Computed values

Compound; System; Theory; Remark; Result
an N dangling bond (backed by three Ga) with added H near the interface of Si3N4 on the polar faces of GaN; 1.0 Å into the GaN from interface 2, the N face, (000-1), of GaN against Si3N4; r2SCAN meta-GGA; "one site in one model; this method missed its lab check"; "N-H bond length (charge state 0) 1.024 Å; harmonic N-H stretch wavenumber (charge state 0) 3379 cm-1; anharmonic N-H stretch wavenumber (charge state 0) 3218 cm-1; harmonic N-D stretch wavenumber (charge state 0) 2469 cm-1; anharmonic N-D stretch wavenumber (charge state 0) 2383 cm-1"
a C dangling bond (backed by three Si, a C adatom over a second-layer C) with added NH2 near the interface of SiO2 on the polar faces of 4H-SiC; 0.4 Å into the amorphous SiO2 from interface 1, the Si face, (0001), of 4H-SiC against SiO2; r2SCAN meta-GGA; "one site in one model; the passivant also bonds to other atoms; the defect moves or rebonds away from this site; this method missed its lab check"; "N-H bond length (charge state +1) 1.023 Å; harmonic N-H stretch wavenumber (charge state +1) 3375 cm-1; anharmonic N-H stretch wavenumber (charge state +1) 3200 cm-1; harmonic N-D stretch wavenumber (charge state +1) 2466 cm-1; anharmonic N-D stretch wavenumber (charge state +1) 2373 cm-1"